Calculated properties

Compound  Space group  System  Functional  E_vac − E_F [eV]
Fe3Ir2  C2/m  (31-1) surface  DFT-r2SCAN  4.89
WTeSe  C2/m  (100) surface  r2SCAN+rVV10  4.76
PtCaSb(210)  Pnma  -  r2SCAN+rVV10  4.04
Fe6GeB2  C2/m  (112) surface  DFT-r2SCAN  4.36
Co₄MgSc₅(0001)  R3̄m  -  DFT-r2SCAN  3.07
Os₂Ge₃(112)  P4̄c2  -  DFT-r2SCAN  4.66
GaPdSc(210)  Pnma  -  DFT-r2SCAN  3.82
Y3Si  Pnma  (121) surface  DFT-r2SCAN  2.81
L21 GaNbCo₂(110)  -  -  DFT-r2SCAN  4.43
Ni₄NbAs₂(210)  P4₂/mnm  ISPIN = 1  DFT-r2SCAN  4.25
GaBiO₄(111)  P2/c  -  DFT-r2SCAN  6.44
Co₄SrB₄(310)  P4₂/n  -  DFT-r2SCAN  3.71